Calculated properties

Within r²SCAN, InPbTe (R-3m, rhombohedral) (at a pressure of 4.5 GPa) is found to have a density of states within about 0.2 eV of the Fermi energy of 0.199 states/eV per atom.

SnTi (P-3m1, trigonal) was studied in PBE, where its density of states within about 0.2 eV of the Fermi energy equals 0.953 states/eV per atom, its mean Fermi speed equals 2.553 10⁵ m/s, its spin polarisation of the electronic states near the Fermi level equals -29.13 % and its highest spin moment of any atom equals 0.807 Bohr magnetons.

MgCu2-type Ni2Sc (biaxially strained by -1% in the (001) plane) was studied in PBEsol, where its density of states within about 0.2 eV of the Fermi energy equals 0.702 states/eV per atom, its E_strain equals 1.867 meV per atom and its mean biaxial stress (tension positive) equals -2.234 GPa.

Within LDA, TaWCo6 (P-6m2) is found to have a density of states within about 0.2 eV of the Fermi energy of 0.947 states/eV per atom.

Within LDA, V2AlGaO6 (R3) is found to have a density of states within about 0.2 eV of the Fermi energy of 0.590 states/eV per atom, a spin polarisation of the electronic states near the Fermi level of -4.58 % and a highest spin moment of any atom of 0.990 Bohr magnetons.

AsCd2H (R3m, rhombohedral) (at a pressure of 2 GPa) was studied in LDA, where its density of states within about 0.2 eV of the Fermi energy equals 0.160 states/eV per atom and its mean Fermi speed equals 4.557 10⁵ m/s.

Within PBEsol, RbLaIrO4 (I4mm) is found to have a density of states within about 0.2 eV of the Fermi energy of 0.578 states/eV per atom.

niobium(IV) selenide (NbSe2) (R-3m, rhombohedral) (constrained to the NbS2 lattice) was studied in PBE+D3(BJ), where its density of states within about 0.2 eV of the Fermi energy equals 0.558 states/eV per atom and its mean Fermi speed equals 5.269 10⁵ m/s.

Within r²SCAN, CSi3 (P-4m2, tetragonal) is found to have a density of states within about 0.2 eV of the Fermi energy of 0.075 states/eV per atom, a shear modulus (VRH average) of 96.25 GPa, a Hill Young's modulus E_H of 232.5 GPa, an elastic stiffness constant C11 of 231.7 GPa, an elastic stiffness constant C12 of 71.02 GPa and an elastic stiffness constant C13 of 82.34 GPa.

AlCdFS2 (P4/mmm, tetragonal) was studied in r²SCAN, where its density of states within about 0.2 eV of the Fermi energy equals 0.112 states/eV per atom.

Within LDA, AlIr4Zr (F-43m, cubic) is found to have a density of states within about 0.2 eV of the Fermi energy of 0.737 states/eV per atom.

Within PBE, rutile palladium(IV) oxide (at a pressure of 8 GPa) is found to have a density of states within about 0.2 eV of the Fermi energy of 0.776 states/eV per atom.

AlAuO4Zn (R3m, rhombohedral) (at a pressure of 8 GPa) was studied in PBEsol, where its density of states within about 0.2 eV of the Fermi energy equals 0.310 states/eV per atom.

C3Ge2NbSi4 (P3m1, trigonal) was studied in PBE, where its density of states within about 0.2 eV of the Fermi energy equals 0.381 states/eV per atom.

Ti2IrPdSi4 (Pm) was studied in r²SCAN, where its density of states within about 0.2 eV of the Fermi energy equals 0.487 states/eV per atom.

Within PBE, CHf2Si (R-3m, rhombohedral) ([11-20], [0001] shear strain component = +3.38%) is found to have a density of states within about 0.2 eV of the Fermi energy of 0.367 states/eV per atom, an E_strain of 4.520 meV per atom and a stress in shear of 2.732 GPa.